Within r²SCAN, calcite-type AlBO<sub>3</sub> [R-3c] is found to have a hole self-trapping energy of 0.62 eV and a depth of the self-trapped hole's level of 1.91 eV. tetragonal Be<sub>2</sub>SiO<sub>4</sub> [I-42d] was studied in r²SCAN, where its hole self-trapping energy equals 0.85 eV and its depth of the self-trapped hole's level equals 2.22 eV. orthorhombic TlY<sub>2</sub>F<sub>7</sub> [Pmmn] was studied in r²SCAN, where its hole self-trapping energy equals 1.76 eV and its depth of the self-trapped hole's level equals 3.59 eV. Within r²SCAN, Rb2PdF6 [Fm-3m] is found to have a hole self-trapping energy of 0.89 eV and a depth of the self-trapped hole's level of 1.89 eV.